DFT results

B2 RhAl [Pm-3m]; PBEsol; DOS within ~0.2 eV of E$_F$: 0.266 states/eV per atom; mean magnitude of the group velocity on the Fermi surface: 5.740 10⁵ m/s; directionally averaged bare plasma frequency: 4.935 eV; (ρλ)_avg over directions: 16.90 10⁻¹⁶ Ω m²
tetragonal CN$_2$Nb$_4$ [I4/mmm]; optB88-vdW; DOS within ~0.2 eV of E$_F$: 0.477 states/eV per atom